{"formula": "Ti₁₃Si₃B₂₀", "sg": "P6̄m2", "xc": "DFT-r2SCAN", "volume [Å³ per atom]": 9.7}
{"formula": "W₃IrC₂", "sg": "P6̄m2", "xc": "DFT-r2SCAN", "volume [Å³ per atom]": 12.0}